Simulation summary

We ran DFT (r2SCAN) on orthorhombic KTlO in #62 and found that its net spin moment is 0.00 μB per atom.
When Ti2Au in I4/mmm is calculated with DFT (PBEsol), the mean atomic volume is 16.6 Å^3/atom.